DFT results

Compound; Symmetry; Case; Functional; Result
Ge2InSbTe5; P3m1, no. 156; +3% axial strain in the [1-100] direction; rev-vdW-DF2; "elastic strain energy 3.839 meV per atom; σ (uniaxial, tension positive) 1.401 GPa"
Cu3NbSe2S2; Cmm2; +1% biaxial strain in the (001) plane, other dimensions held; GLLB-SC; electron band mass 1.09 m_0